We ran r2SCAN+rVV10 on rev-vdW-DF2 geometries on an ordered monolayer of the phosphonic acid C18H39O3P (R-PO(OH)2 → RPO3H* + ½ H2, R = octadecyl) on clean Mo(110) single-crystal surface (3.58 molecules per nm², 1 per cell) (remark: not checked against measurements) and found that its energy of reaction per attached molecule starting from the unfunctionalised substrate and the gas (negative if downhill) is -4.31 eV and its work function of the bare surface is 4.76 eV.
When an ordered monolayer of the phosphonic acid C8H19O3P (R-PO(OH)2 → RPO3H* + ½ H2, R = octyl) on clean Cu(111) single-crystal surface (5.21 molecules per nm², 2 per cell) is calculated with optB88-vdW on rev-vdW-DF2 geometries (remark: not checked against measurements), the energy of reaction per attached molecule starting from the unfunctionalised substrate and the gas (negative if downhill) is -2.27 eV.
We ran r2SCAN+rVV10 on rev-vdW-DF2 geometries on an ordered monolayer of the aminosilane C8H21NSi (O-H* + R-SiMe2(NMe2) → O-SiMe2R* + HNMe2, R = butyl) on hydroxylated α-Al2O3(0001), with 15.3 bridging OH per nm² (3.41 molecules per nm², 2 per cell) (remark: not checked against measurements) and found that its energy of reaction per attached molecule starting from the unfunctionalised substrate and the gas (negative if downhill) is 0.14 eV.
We ran r2SCAN+rVV10 on rev-vdW-DF2 geometries on an ordered monolayer of the thiol C6H5F9S (R-SH → RS* + ½ H2, R = 1H,1H,2H,2H-perfluorohexyl) on clean Ag(111) single-crystal surface (3.47 molecules per nm², 1 per cell) (remark: not checked against measurements; without the metal adatoms that real thiolates bind) and found that its energy of reaction per attached molecule starting from the unfunctionalised substrate and the gas (negative if downhill) is -1.38 eV.
When an ordered monolayer of the phosphonic acid C11H25O4P (R-PO(OH)2 → RPO3H* + ½ H2, R = 11-hydroxyundecyl) on clean W(110) single-crystal surface (4.72 molecules per nm², 1 per cell) is calculated with BEEF-vdW on rev-vdW-DF2 geometries (remark: not checked against measurements), the energy of reaction per attached molecule starting from the unfunctionalised substrate and the gas (negative if downhill) is -3.08 eV and the work function of the bare surface is 5.07 eV.
When an ordered monolayer of the phosphonic acid C11H25O3P (R-PO(OH)2 → RPO3H* + H*, R = undecyl, H* on a surface anion) on ZrO2(-111) (monoclinic, clean surface) (2.25 molecules per nm², 1 per cell) is calculated with optB88-vdW on rev-vdW-DF2 geometries (remark: not checked against measurements; protons moved, so the layer isn't quite the equation's product), the energy of reaction per attached molecule starting from the unfunctionalised substrate and the gas (negative if downhill) is -4.53 eV.
We ran BEEF-vdW on rev-vdW-DF2 geometries on an ordered monolayer of the carboxylic acid C5H10O2 (R-COOH → RCOO* + H*, R = butyl, H* on a surface anion) on uncoated Cu2O(111) substrate (4.84 molecules per nm², 3 per cell) (remark: not checked against measurements; a non-stoichiometric surface may be more stable; not every molecule is bonded to the surface; protons moved, so the layer isn't quite the equation's product; includes a rearrangement of the surface) and found that its energy of reaction per attached molecule starting from the unfunctionalised substrate and the gas (negative if downhill) is -1.32 eV.
When an ordered monolayer of the carboxylic acid C12H24O3 (R-COOH → RCOO* + H*, R = 11-hydroxyundecyl, H* on a surface anion) on HfO2(-111) (monoclinic, clean surface) (4.58 molecules per nm², 2 per cell) is calculated with BEEF-vdW on rev-vdW-DF2 geometries (remark: not checked against measurements), the energy of reaction per attached molecule starting from the unfunctionalised substrate and the gas (negative if downhill) is -2.26 eV.
When an ordered monolayer of the aminosilane C8H21NSi (O-H* + R-SiMe2(NMe2) → O-SiMe2R* + HNMe2, R = butyl) on silanol-terminated alpha-quartz SiO2(0001) (9.7 OH nm⁻², all geminal) (2.44 molecules per nm², 2 per cell) is calculated with rev-vdW-DF2 (remark: not checked against measurements), the energy of reaction per attached molecule starting from the unfunctionalised substrate and the gas (negative if downhill) is -0.80 eV and the areal reaction energy ΔE/A (uncoated surface and gas as reference, ΔE < 0 favorable) is -1.9 eV/nm².
We ran optB88-vdW on rev-vdW-DF2 geometries on an ordered monolayer of the carboxylic acid C13H26O2 (R-COOH → RCOO* + ½ H2, R = dodecyl) on uncoated TiN(100) substrate (3.74 molecules per nm², 1 per cell) (remark: not checked against measurements) and found that its energy of reaction per attached molecule starting from the unfunctionalised substrate and the gas (negative if downhill) is -3.79 eV.
When an ordered monolayer of the alkene C8H8 (Si-H* + R-CH=CH2 → Si-CH2CH2R*, R = phenyl) on Si(111) with every atop Si site capped by one H atom (5.21 molecules per nm², 2 per cell) is calculated with optB88-vdW on rev-vdW-DF2 geometries (remark: not checked against measurements), the energy of reaction per attached molecule starting from the unfunctionalised substrate and the gas (negative if downhill) is -1.53 eV.
We ran optB88-vdW on rev-vdW-DF2 geometries on an ordered monolayer of the phosphonic acid C4H11O3P (R-PO(OH)2 → RPO3* + H2, R = butyl) on clean Ru(0001) single-crystal surface (3.17 molecules per nm², 1 per cell) (remark: not checked against measurements) and found that its energy of reaction per attached molecule starting from the unfunctionalised substrate and the gas (negative if downhill) is -2.39 eV.
When an ordered monolayer of the thiol C11H24S (R-SH → RS* + H*, R = undecyl, H* on a surface anion) on pristine anatase TiO2(101) (3.45 molecules per nm², 2 per cell) is calculated with r2SCAN+rVV10 on rev-vdW-DF2 geometries (remark: not checked against measurements; protons moved, so the layer isn't quite the equation's product), the energy of reaction per attached molecule starting from the unfunctionalised substrate and the gas (negative if downhill) is -1.64 eV.
We ran BEEF-vdW on rev-vdW-DF2 geometries on an ordered monolayer of the phosphonic acid C12H27O3P (R-PO(OH)2 → RPO3H* + ½ H2, R = dodecyl) on bare Co(0001) (4.76 molecules per nm², 1 per cell) (remark: not checked against measurements) and found that its energy of reaction per attached molecule starting from the unfunctionalised substrate and the gas (negative if downhill) is -1.60 eV and its work function of the bare surface is 5.14 eV.
We ran r2SCAN+rVV10 on rev-vdW-DF2 geometries on an ordered monolayer of the carboxylic acid C5H10O2 (R-COOH → RCOO* + H*, R = butyl, H* on a surface anion) on WO3(001) (monoclinic, clean surface) (1.84 molecules per nm², 1 per cell) (remark: not checked against measurements; protons moved, so the layer isn't quite the equation's product) and found that its energy of reaction per attached molecule starting from the unfunctionalised substrate and the gas (negative if downhill) is -1.67 eV.
We ran optB88-vdW on rev-vdW-DF2 geometries on an ordered monolayer of the thiol C11H24S (R-SH → RS* + ½ H2, R = undecyl) on clean Pt(111) single-crystal surface (3.75 molecules per nm², 1 per cell) (remark: not checked against measurements) and found that its energy of reaction per attached molecule starting from the unfunctionalised substrate and the gas (negative if downhill) is -2.74 eV.
When an ordered monolayer of the thiol C11H25NS (R-SH → RS* + ½ H2, R = 11-aminoundecyl) on bare Au(111) (3.92 molecules per nm², 2 per cell) is calculated with rev-vdW-DF2 (remark: not checked against measurements; without the metal adatoms that real thiolates bind; without the herringbone reconstruction), the energy of reaction per attached molecule starting from the unfunctionalised substrate and the gas (negative if downhill) is -1.52 eV and the areal reaction energy ΔE/A (uncoated surface and gas as reference, ΔE < 0 favorable) is -6.0 eV/nm².